At the r²SCAN+rVV10 level, a surface N atom (bonded to 2 H and Si, and to Nb of the adsorbate; donating an H bond to N; 0.1 Å above the adsorbate-free surface's top heavy atom) beside intact adsorbed NbCl5 on NH<sub>2</sub>/NH-terminated β-Si<sub>3</sub>N<sub>4</sub>(0001) with 6.0 NH<sub>2</sub> nm⁻² and 6.0 NH nm⁻² (coverage 0.67 per nm²) shows a shortest bond length N-H of 1.02 Å, a longest bond length N-H of 1.03 Å, a bond length N-Si of 1.81 Å, a bond length N-Nb (to the adsorbate) of 2.34 Å and a hydrogen-bond length from H to its acceptor (donated to N) of 2.03 Å.